DFT results

HSE06 hybrid DFT run on InSb4Se7 (P-3m1) (remark: doubtful: it includes the strain energy of another functional's geometry) finished: formation energy = -0.26 eV per atom
r2SCAN meta-GGA run on B4P2AsSb (P3m1) finished: formation energy = -0.05 eV per atom
HSE06 hybrid DFT run on W3Co3Al2 (R32) finished: formation energy = 0.33 eV per atom
GAM run on Al3MoRu2 (P4/mmm) finished: formation energy = -0.48 eV per atom
HSE06 hybrid DFT run on Au2CdSiSe4 (I-42m) finished: formation energy = -0.31 eV per atom
DFT (PBEsol) run on BaTaP2 (R-3m) finished: formation energy = -0.83 eV per atom
HSE06 hybrid DFT run on KAg2AsO4 (I222) finished: formation energy = -1.09 eV per atom
HSE06 hybrid DFT run on Mg6SnSiNF (F-43m) finished: formation energy = -0.69 eV per atom
OFR2 run on AgSn2Bi (P21/m) (remark: doubtful: it includes the strain energy of another functional's geometry) finished: formation energy = 0.11 eV per atom
HSE06 hybrid DFT run on Mg4Pb3S6Se (R3m) finished: formation energy = -0.99 eV per atom
optPBE-vdW run on Ba3Au2P4 (C2/m) finished: formation energy = -0.86 eV per atom
DFT (PBEsol) run on delafossite copper scandium oxide (R-3m) finished: formation energy = -2.44 eV per atom
r2SCAN meta-GGA run on Sr2MgH6 (P-3m1) finished: formation energy = -0.54 eV per atom
DFT-LDA run on ordered RuAs1.5P0.5 (Pm) finished: formation energy = -0.43 eV per atom
r2SCAN+D3(BJ)+SOC run on C6H4BCl3N2S (C2/m) finished: formation energy = -0.29 eV per atom
r2SCAN meta-GGA run on YSc2As3 (I4/mmm) finished: formation energy = -1.65 eV per atom